DFT results

Within SCAN, cubic Sr2Sn intermetallic [Fm-3m] is found to have an enthalpy of formation of -0.70 eV per atom. trigonal Tl2AgIrCl6 (thallium silver iridium chloride) [P-3m1] was studied in PET-OMat-S (machine-learned potential), where its enthalpy of formation equals -0.88 eV per atom. Within vdW-DF-cx, tetragonal ZrScInAl intermetallic [I4/mmm] is found to have an enthalpy of formation of -0.43 eV per atom. Within r²SCAN, Rb4SeSO6 [P3m1] is found to have an enthalpy of formation of -1.72 eV per atom.